First-principles data

PBEsol ΔSCF on r2SCAN+rVV10 geometries run on clean (001) face of TiSi2 in the C54 structure, C atom (bonded to 3 H and Si; one of 3 alike) of intact adsorbed SiHMe3, coverage 0.64 per nm² (remark: its lab check passed, but had no case like this; the thin slab distorts; the surface is metastable, as it has a lower form; at best metastable, as a reacted form is lower; the hole is probably overscreened in this small cell) finished: Fermi-referenced C 1s XPS binding energy calibrated to a single measured peak = 284.97 eV
r2SCAN+rVV10//rev-vdW-DF2 run on Ta(CH3C(CH2)(CH3)N)(N(CH3)2)3 adsorbed on N-terminated ε-TaN(10-11) (remark: the same calculation in rev-vdW-DF2 missed its lab check) finished: formation energy taking Ta(s), CH4(g), NH3(g) and H2(g) as the reference states = 4.51 eV
r2SCAN+rVV10 run on pristine Mo(110), C atom (bonded to H and 2 C, and to Mo of the surface; one of 2 alike) of intact adsorbed Pt(MeCp)Me3, coverage 0.89 per nm² (remark: partly dissociated, with a bond stretched by over 18%) finished: carbon–hydrogen bond length = 1.09 angstrom, smallest bonded C–C distance = 1.42 angstrom, longest C–C bond length = 1.46 angstrom, adsorbate–surface C–Mo bond length = 2.36 angstrom, height z (z = 0 at the top heavy atom of the adsorbate-free surface) = 2.4 angstrom
hybrid DFT (HSE06) run on GaInZnO4 in R3m, silver at an interstitial site (remark: a lower state may be missing; a charge may not be stable; this method missed its lab check) finished: highest thermodynamically stable charge state = 3 e
HISS run on alpha-Al2O3 in R-3c, aluminum-site rhodium, net spin 2 μB at charge +2 and 1 μB at charge +1 (remark: such values missed their lab check) finished: free-to-bound emission linewidth at 0 K (electron capture in charge state +2) = 0.72 eV
HSE06 on r2SCAN geometries run on hexagonal SiC (4H, P6₃mc) with 1.3×10²¹ Te atoms/cm³ occupying 2.78% of the Si positions, periodic array of neutral dopants, site beside 4 C (quasi-cubic), at the undoped r2SCAN lattice, site symmetry m, no spin-orbit coupling (remark: not checked against measurements; another form is close in energy, and other methods may prefer it) finished: doping-induced valence band edge shift (aligned at the host cores) = -0.051 eV, VBM spectral weight = 97 %, Te-projected weight of the valence-band edge = 1.0 %
LDA on r2SCAN+rVV10 geometries run on brookite TiO2(100) (Pbca, free-standing slab, 6 cation layers), indexed on a 9.2 × 5.4 × 5.1 Å cell, with 4 H2O taken up on each face per 28 Å² cell (remark: not checked against measurements; some molecules are loosely bound and turn easily; sensitive to the arrangement of H) finished: vacuum-level difference ΔE_vac between the two sides (absolute value) = 0.01 eV
ωB97M-V//ωB97X-D3(BJ) run on gas-phase dissociative electron attachment e⁻ + GaMe2(OSiMe3) → GaMe(OSiMe3) + CH3⁻ (remark: not checked against measurements) finished: thermochemical threshold at 0 K = 3.14 eV
RPBE//rev-vdW-DF2 run on the reaction CH2CC* → CHCC* + H* on Si-terminated NbSi2(10-12) finished: barrier height from the adsorbed reactant to the transition state = 0.87 eV
r2SCAN+rVV10//rev-vdW-DF2 run on Rh(C2H4)2Cp adsorbed on Rh(211) (remark: the same calculation in rev-vdW-DF2 missed its lab check; some starts fell apart, so it may be short-lived; the slab's lower magnetic state isn't used) finished: formation energy (against Rh(C2H4)2Cp(g)) = -3.50 eV, formation energy referenced to solid Rh and gas-phase CH4 and H2 = 8.02 eV
r2SCAN ΔSCF on HSE06 geometries run on amorphous HfO2 on amorphous SiO2, O atom (bonded to 1 H at 0.97 Å, 1 Si at 1.71 Å and 1 Hf at 2.21 Å; bonded to the added H; 0.9 Å into the amorphous SiO2 from the interface) at interstitial H (charge +1; 1.7 Å into the amorphous SiO2 from the interface) in a stack (remark: atoms' shifts narrowly missed their lab check; one small model of the interface; includes this model's interface dipole) finished: O 1s core-electron binding energy shift (ΔCEBE), zeroed at the interior average of the amorphous HfO2 film without the defect = 3.53 eV
ωB97M-V/SMD//B3LYP-D4 with 12 explicit outer waters run on aqueous-phase [Ce(C2H3O2)2(H2O)6]+, capped square antiprismatic, doublet, ligand bound by 3 carboxyl O; ligand, in any protonation state: acetate finished: combined IAO charge of all outer-sphere H2O molecules = -0.02 e
r2SCAN+rVV10 run on 3-atom Rh nucleus on a W(110) substrate, lowest flat-lying form finished: r_min(Rh-Rh) within the cluster = 2.80 angstrom, nearest-neighbor distance to a surface W atom = 2.43 angstrom, Q_Bader of the cluster = -1.87 e, total Hirshfeld spin moment of the cluster = 0.0 μB, cluster adhesion energy referenced to the unrelaxed gas-phase cluster in its supported shape (positive means bound) = 16.27 eV
hybrid DFT (HSE06) run on wurtzite ZnO in P63mc, vacancy–vacancy defect pair (V_{O}–V_{Zn}), in its lowest form at each charge (remark: not checked against measurements) finished: ε(+2/+1) − Ev = 0.08 eV, pressure coefficient of the (+2/+1) transition level relative to the valence band maximum = -28 meV/GPa, shift per unit pressure of the (+2/+1) trap depth measured from the conduction band edge, EC − ET = 44 meV/GPa
r2SCAN+rVV10//rev-vdW-DF2 run on Ru(0001) with adsorbed HCHO (remark: the same calculation in rev-vdW-DF2 missed its lab check on binding energies) finished: adsorption free energy in the harmonic approximation at 200 °C and 10 Pa = -0.31 eV, adsorption free energy in the harmonic approximation at 300 °C and 10 Pa = -0.06 eV, adsorption free energy in the harmonic approximation at 400 °C and 10 Pa = 0.20 eV
hybrid DFT (HSE06) run on polar orthorhombic (Pca21) HfO2 with Ti on 12.5% of the cation sites, stress-free, one quasi-random Hf28Ti4O64 cell (remark: not checked against measurements) finished: a lattice parameter = 5.256 angstrom, unit-cell parameter b = 4.992 angstrom, c-axis length = 5.039 angstrom